dicobalt boride (Co₂B) (I4/mmm); r2SCAN+rVV10; calculated electronic band gap 0.00 eV [observed: Co2B (I4/mcm): band gap = 0 eV (a metal, no gap)]